Calculated properties

As3BiSe6 [P21/m, no. 11], (010) facet, 7.7-Å-thick slab | LDA (remark: doubtful: it includes the strain energy of another functional's geometry) | surface energy: 0.41 J m⁻²
intermetallic Co2PdCu3Sn2 [Fmmm, no. 69] | PBEsol | mass density: 9.997 g/cc | mean nearest-neighbour (NN) spacing: 2.608 Å | length of lattice vector a: 7.644 Å | lattice constant b: 7.698 Å | lattice constant c: 14.73 Å | mean bond length at the Co site for 12-fold coordination: 2.666 Å